DFT results

## rhombohedral Ba<sub>2</sub>NF (R-3m), temperature: 600
self-consistent phonons (a learned potential corrected by PBEsol, on DFT's structure as the potential relaxed it when warm) results
static frequency of the softest superlattice mode at 600 K from SCPH using an interatomic potential corrected to PBEsol: 18 cm⁻¹
lowest static phonon frequency among modes that double the unit cell at 600 K from SCPH using a potential corrected to PBEsol: 18 cm⁻¹
static frequency of the lowest zone-center optical phonon at 600 K (SCPH, PBEsol-corrected potential): 55 cm⁻¹
anharmonicity measure σ at 600 K (SCPH, PBEsol-corrected potential): 0.53
V(600 K) from SCPH with a PBEsol-corrected MLIP: 23.03 Å^3/atom
vibrational free energy at 600 K (SCPH, PBEsol-corrected ML potential): -186.8 meV per atom

## tetragonal Ca<sub>5</sub>Sb<sub>2</sub>O<sub>2</sub> (P4/mmm)
r²SCAN+rVV10 results
calculated smallest direct gap: 1.10 eV